DFT results

Within RPBE//r²SCAN+rVV10, the reaction O-AlMe2* + H2O2 → O-AlMe(OOH)* + CH4 (co-reactant's ligand exchange; following O-H* + AlMe3 → O-AlMe2* + CH4; the grafted Al is bonded to one O and one OH of the surface) on OH-terminated α-cristobalite SiO2(101) with 4.9 OH nm⁻² as single silanols (1.63 nm² cell) (remark: not checked against measurements) is found to have a binding energy of the reactant to the surface (negative if bound) of -0.33 eV, a net energy change from isolated reactants to isolated products of -1.41 eV, a net energy change from isolated reactants to isolated products at the most favorable site examined of -1.61 eV and an energy of the adsorbed products relative to the separated reactants, prior to desorption of -0.94 eV.
Within rev-vdW-DF2//r²SCAN+rVV10, the etch step (*Ge)(*GeH)GeBr2 + Br2(g) → (*GeH)GeBr3 + *GeBr (Br2 breaking the Ge-Ge back bond; once the site has reacted with 1 HBr) on Ge(110) covered by 1 ML H (one per top Ge atom) (1.36 nm² cell) (remark: not checked against measurements) is found to have an adsorption energy E_ads prior to reaction, with negative values for exothermic adsorption of -0.50 eV and a reaction energy relative to the separated reactants of -2.76 eV.
The etch step F2(g) → F (on a further Si) + F (on the site's own Sn and its neighbour Si), with the surface's Sn-Si parted (the first reaction of F2 near the Sn-Si back bond of (*Si)2(*SiF)SnF; Sn in place of the reacting Si atom) on Si(100)-2×1 with the dangling bond of every dimer atom saturated by one F (1.18 nm² cell) was studied in rev-vdW-DF2//r²SCAN+rVV10 (remark: not checked against measurements), where its adsorption energy ΔE_ads of the unreacted species (more negative = more strongly bound) equals -0.17 eV and its product energy relative to the separated reactants equals -6.49 eV.